Simulation summary

| Compound | Symmetry | System | Functional | Remark | Result |
|---|---|---|---|---|---|
| clean α-MoO3(010) | - | ligand transfer O* + PF5 → O-PF4* + F*, which hands F to a top Mo atom (originally bonded to 6 O), surface area of 1.29 nm² per cell | ωB97M-V//r2SCAN+rVV10 | not checked against measurements; the ligand ends on another atom; the slab may be too thin | reaction energy with the separated reactants as the zero of energy 0.61 eV |
| La substituting for Hf at the (101) twin boundary in monoclinic HfO2 | - | charge -1, one solute atom per 0.82 nm² | PBEsol | not checked against measurements; no finite-size charge correction | ΔE_seg for the lowest-energy segregation site, bulk HfO2 substitutional reference (negative = attractive) -0.78 eV |
| the reaction CH2NCH2* → CH2NCH* + H* on Al/Cu-terminated η2-CuAl(001) (axes b < c < a) | - | - | r2SCAN+rVV10//rev-vdW-DF2 | the same calculation in rev-vdW-DF2 missed its lab check; only an estimate, as no saddle converged | activation energy (Ea) relative to the adsorbed reactant state 0.94 eV |
| bare Ti(0001) | - | ordered monolayer of the carboxylic acid C7H6O2 (R-COOH → RCOO* + ½ H2, R = phenyl), 3.37 molecules per nm², 1 per cell | r2SCAN+rVV10 on rev-vdW-DF2 geometries | this kind of calculation missed its lab check; r2SCAN+rVV10's magnetism here may be an artefact; such changes were mostly too negative; a carboxylate has bent over, and binds through its carbon too; without spin, though the layer may be magnetic | work-function modification Δϕ due to the coating -1.50 eV |
| amorphous InGaZnO4 surface with OH at an areal density of 6.9 nm⁻² | - | F atom (in F4W; bonded to W) of the adsorbed product of the step O-H* + O-WF5* → (O)2WF4* + HF (earlier: WF6 binds at O-H and loses F as HF), adsorbate coverage of 0.86 per nm² | HSE06 ΔSCF on r2SCAN+rVV10 geometries | its lab check passed, but had no case like this; one small patch, and a learned potential made the glass; the surface is metastable, as it has a lower form; the product may have lower forms; less sure, as electrons probably drifted into a level that the hole pulls down | EB(F 1s) (adsorbate-free surface E_vac = 0, calibrated to one experimental line) 690.68 eV |
| cubic boron monoarsenide | F-43m | substitutional copper on the boron site, q = -2 | HSE06 (partly with r2SCAN force constants) + T-matrix | not checked against measurements | frequency of the lowest phonon-scattering resonance, sharp or broad, determined from scattering phase shifts 3.5 THz |
| amorphous In-Ga-Zn-O (In:Ga:Zn = 3:2:1) | - | O atom (bonded to 1 In, 1 Ga and 2 Zn at 1.87 to 2.16 Å), defect-free, melt-quenched sample 4 | HSE06 on r2SCAN geometries | such values missed their lab check; a learned potential made the glass | ¹⁷O C_Q 2.73 MHz |
| amorphous gallium-zinc oxide (1:2 Ga:Zn) | - | Ga atom (with a share of the trapped electrons; neighbours O at 1.89, 1.91 and 1.99 Å; nearest metal Zn at 2.37 Å; 4.7 Å from the defect) at interstitial H (charge -1; as a hydroxyl; nearest metals Zn at 2.4 Å, Zn at 2.5 Å, Zn at 2.6 Å, Zn at 2.6 Å and Ga at 3.2 Å) | LAK ΔSCF on r2SCAN geometries | not checked against measurements; a learned potential made the glass; metals trap two of the electrons, and in HSE06 such forms are almost never as stable as charge +1; includes a lasting rearrangement of the glass; without the cell's charged background, about 0.2 eV higher per unit of positive charge | Ga 2p binding energy relative to the average for gallium in the defect-free film -0.84 eV |